| crystal | symmetry | case | theory | remark | vacuum work function [eV] |
|---|---|---|---|---|---|
| Ti2WRu (110) | P4/mmm | 10.9 Å film | HSE | - | 4.55 |
| Hf3TiS4Se4 | - | yttrium replacing hafnium (Y_Hf) (site 2 of 3) in a sheet, 1 in 9 | GGA-PBEsol | doubtful | 5.99 |
| Pd8Al (001) | I4/mmm | 7.7 Å film | HSE | - | 4.95 |
| BaMg5Pt2 | Immm | (010) surface, 8.2 Å film | LDA | - | 3.36 |
| Ta2W3S10 | Cm | sheet, 2 layers | r2SCAN+D3(BJ) | - | 5.92 |
| MgNiO3 (001) | Pnma | 9.7 Å film | GGA-PBEsol | - | 5.96 |
| MoFePtNi (100) | I-4m2 | 3.6 Å film | r²SCAN | doubtful | 4.73 |
| Pt5PdCu4 (101) | P4/mmm | 10.8 Å film | r2SCAN+SOC | - | 4.97 |
| BaMg2AgZn (100) | I4mm | 6.8 Å film | optB86b-vdW | - | 3.25 |
| SrZrPt2 (110) | P4/mmm | 12.0 Å film | HSE | - | 2.94 |
| ScZr2Co (001) | Pnma | 8.5 Å film | r2SCAN+rVV10 | - | 3.99 |
| Ca2AgGaN | P21/m | (010) surface, 7.2 Å film | GGA-PBEsol | - | 2.83 |
| Ta5W4Ru | - | (110) film, about 9 Å thick, with Cu for the outermost Ru | r²SCAN | - | 4.83 |
| TaMn (110) | Pm-3m | 6.4 Å film | LDA | - | 4.96 |
| CoAu2CuSn4 (11-20) | P3m1 | 6.2 Å film | GGA-PBEsol | - | 4.43 |
| Ti2RuNi2Al5 | P4/mmm | (101) surface, 11.4 Å film | HSE | - | 3.86 |